crystal; system; method; remark; free-surface segregation energy from a substitutional site in bulk CoAl (negative if bound) (antisite atom on the CoAl fracture surface) [eV]
Al substituting for Co at the coincidence interface of CoAl(110) with Si-terminated 3C-SiC(111); one antisite atom per 0.90 nm², matched at 8:11 surface cells, rotated by 12.4°, SiC strained by 3.1% and -3.3%; r2SCAN meta-GGA; "not checked against measurements; an idealized interface, with no sites tried inside the SiC; the host has moments that may be an artifact; may not be fully relaxed; the interface was relaxed in a higher electronic state"; -1.90